Calculated properties

According to ωB97X-D3(BJ), the gas-phase ligand exchange RuCl2(CO)3 + Zn(C2H5)2 → Ru(C2H5)Cl(CO)3 + Zn(C2H5)Cl has a length of the newly formed Ru–C bond in the first product of 2.09 Å, a Mayer's bond order for the new ruthenium-carbon bond in the first-listed product of 0.81, a q_Ru (Hirshfeld, product 1) of 0.32 e, a Zn–Cl internuclear separation for the new bond in the second-listed product of 2.11 Å, a Mayer bond order of the second product's new zinc–chlorine bond of 1.02 and a Zn Hirshfeld charge (product 2) of 0.50 e.